Computed values

## FeCoPt₂ in Pmmm, (110) face, slab thickness = 6.5 Å
PBEsol results
net spin moment: 1.43 μB/atom

## MoFeCuMg in P4mm, (110) face, slab thickness = 3.7 Å
PBEsol results
net spin moment: 0.66 μB/atom